{"compound": "In2Ga2ZnCuO8", "space_group": "Pm", "method": "HSE06", "theoretical bandgap [eV]": 1.91}
{"compound": "Cd5STe4(100)", "space_group": "I-4m2", "system": "9.0 Å film", "method": "HSE12s", "theoretical bandgap [eV]": 2.05}
{"compound": "AlInB8P6Sb4", "space_group": "Pm", "method": "LDA", "remark": "doubtful: it includes the strain energy of another functional's geometry", "E_mix (ref. InB4P3Sb2 and AlB4P3Sb2, both R3m) [meV per atom]": -2.961}
{"compound": "LaLuO3(10-11)", "space_group": "R-3", "system": "9.6 Å film", "method": "r²SCAN", "IP [eV]": 3.98}
{"compound": "HfSnSSe3", "space_group": "P3m1", "system": "neutral Se vacancy (site 1 of 6), 36-atom cell", "method": "r²SCAN+D3(BJ)", "average outward displacement of the defect's nearest neighbors [angstrom]": 0.043, "largest atomic shift in the host crystal [angstrom]": 0.592}
{"compound": "Ca2Zn3In(010)", "space_group": "Cm", "system": "4.5 Å film", "method": "HSEsol", "N(E) within ~0.2 eV of E_F [states/eV per atom]": 0.534}
{"compound": "Ti4CrCN4", "space_group": "C2/m", "system": "neutral vacant Ti site (VTi) (next to 1 C and 5 N), 30-atom cell, from the pure elements", "method": "r²SCAN", "remark": "not the ground state", "E_form [eV]": 3.87}
{"compound": "FeCo4Ge(110)", "space_group": "C2/m", "system": "12.6 Å film", "method": "PBEsol", "mean nearest-neighbor separation [angstrom]": 2.397, "z_max − z_min of the slab's atomic positions [angstrom]": 11.23, "shortest nearest-neighbor distance [angstrom]": 2.356}
{"compound": "Ta3VCu2", "space_group": "Amm2", "method": "BEEF-vdW", "atomic volume [Å3/atom]": 15.7}
{"compound": "Ti2GeO6", "space_group": "C222", "method": "MACE-MPA-0 (machine-learned potential)", "remark": "doubtful: the cell and its end members may not have kept one structure", "E_mix (ref. TiO2 and GeO2, both P6222) [meV per atom]": -23.02}
{"compound": "Sr2Ir3CuGa4", "space_group": "P-4m2", "system": "neutral vacant Sr site (VSr), 30-atom cell", "method": "HSE06", "N(E) within ~0.4 eV of E_F [states/eV per atom]": 0.357}
{"compound": "CrRh", "space_group": "P4/mmm", "method": "MACE-MPA-0 (machine-learned potential)", "remark": "without LO-TO splitting", "highest phonon wavenumber at q = 0 (without LO–TO splitting) [cm-1]": 185}
{"compound": "Ca2Al2Se5", "space_group": "P-3m1", "system": "substitutional Ge on the Al site (GeAl), 1 in 8", "method": "PBEsol+D3(BJ)", "remark": "doubtful: it includes the strain energy of another functional's geometry", "substitutional energy [eV]": 1.87}
{"compound": "CaIr2SiGe", "space_group": "P4/nmm", "system": "neutral Ir antisite on the Ge site (IrGe), 30-atom cell", "method": "r²SCAN", "N(E) within ~0.4 eV of E_F [states/eV per atom]": 0.387}
{"compound": "ScCl", "space_group": "R-3m", "system": "free-standing 2D crystal, 2 layers", "method": "TM", "theoretical bandgap [eV]": 0.00}
{"compound": "Zr5AlPb2", "space_group": "I4/mcm", "method": "HSE06", "theoretical bandgap [eV]": 0.00}